First-principles data

Compound	Space group	System	Functional	Remark	Result
C9H7As3	P-1	-	rVV10	-	average volume per atom 13.6 Å³/atom
Rb2AuCuTe2	C2/m	-	DFT-HSE06	-	unit-cell parameter a 16.34 Å; lattice constant b 5.448 Å; c lattice constant 5.456 Å; ρ 4.696 g/cm³; mean distance to the closest neighbouring atom 2.918 Å; interaxial angle β in the conventional cell 90.11 degrees
LaCu5	F-43m	-	DFT-r2SCAN	-	K_0 107 GPa
SrMg2P2O8	R-3	same cell size and shape as SrMg2As2O8	DFT-PBEsol	doubtful	harmonic mean of the directional hole effective masses 2.731 m0
CoAg2Cu2	I4/mmm	ε_biax = +2% in the (001) plane	DFT-HSE06	-	near-Fermi-level density of states (DOS, window half-width ≈ 0.2 eV) 0.243 states/eV per atom; degree of spin polarisation around E_F -9.14 %; largest atomic spin magnetic moment 1.901 μB
H4MnNBr3	P63	-	PET-OMat-S (machine-learned potential)	not the ground state	average volume per atom 18.8 Å³/atom
HfNi4Li	F-43m	-	r2SCAN+rVV10	-	calculated band-gap energy 0.00 eV
Cd2ZnC10N4O8H14Cl4	P-1	-	DFT-r2SCAN	-	average volume per atom 12.4 Å³/atom